First-principles data

| compound | space group | case | theory | remark | calculated band gap [eV] |
|---|---|---|---|---|---|
| CoTeO3 | Pnma | (001) surface, 10.5 Å film | hybrid DFT (HSE06) | not the ground state | 4.0 |